DFT results

[G0W0@HSE06] vanadium(IV) oxide(M1) (P21/c): G0W0/HSE06 lowest spin-allowed direct bandgap = 1.95 eV, spin splitting of the conduction band edge (HSE06+G0W0) = 0.72 eV, G₀W₀(HSE06) fundamental gap = 1.85 eV, VBM exchange splitting ΔEex (G₀W₀/HSE06) = 1.75 eV; vs expt.: band gap 0.7 eV (monoclinic, low-temperature semiconducting phase)
[G0W0@HSE06] 9R-barium manganese trioxide (R-3m): G0W0/HSE06 lowest spin-allowed direct bandgap = 4.18 eV, spin splitting of the conduction band edge (HSE06+G0W0) = 0.00 eV, G₀W₀(HSE06) fundamental gap = 4.18 eV, VBM exchange splitting ΔEex (G₀W₀/HSE06) = 0.00 eV
[G0W0@HSE06] monoclinic Y5Mo2O12 (C2): G0W0/HSE06 lowest spin-allowed direct bandgap = 1.89 eV, spin splitting of the conduction band edge (HSE06+G0W0) = 0.15 eV, G₀W₀(HSE06) fundamental gap = 1.87 eV, VBM exchange splitting ΔEex (G₀W₀/HSE06) = 1.25 eV
[G0W0@HSE06] monoclinic Ge2VO6 (C2/c): G0W0/HSE06 lowest spin-allowed direct bandgap = 3.47 eV, spin splitting of the conduction band edge (HSE06+G0W0) = 0.51 eV, G₀W₀(HSE06) fundamental gap = 3.43 eV, VBM exchange splitting ΔEex (G₀W₀/HSE06) = 1.86 eV